Calculated properties

Calculations on TlRbK2Cl4 (space group #10) with WC (remark: doubtful) yield a hole effective mass (harmonic mean over directions) of 1.734 m₀.
Calculations on SrTa4O11 (space group #182) (+2% [1-100] uniaxial strain) with PBEsol yield a hole effective mass (harmonic mean over directions) of 1.420 m₀, a strain energy of 0.656 meV per atom and a uniaxial tensile stress (negative in compression) of 1.150 GPa.
Calculations on BaCaZnP2 (space group #36) with r2SCAN yield a hole effective mass (harmonic mean over directions) of 0.359 m₀.
Calculations on C4MnNS5 (space group #15) (under an applied pressure of 2 GPa) with rVV10 yield a hole effective mass (harmonic mean over directions) of 1.190 m₀.
With HLE16, we obtain for MgHg2STe2 (space group #8) (remark: doubtful) a hole effective mass (harmonic mean over directions) of 0.293 m₀.
Calculations on RbGaTe2 (space group #40) with mBJ (remark: doubtful) yield a hole effective mass (harmonic mean over directions) of 1.046 m₀.
Calculations on Bi4SSe3Te2 (space group #160) with r2SCAN+D3(BJ) yield a hole effective mass (harmonic mean over directions) of 0.464 m₀.
With r2SCAN, we obtain for LiTiRhGe (space group #216) (same cell size and shape as LiHfRhGe) a hole effective mass (harmonic mean over directions) of 0.856 m₀, a G_H of 56.07 GPa, an aggregate Young's modulus Y (VRH) of 141.9 GPa, an elastic tensor component C11 of 141.2 GPa and an elastic tensor component C12 of 80.57 GPa.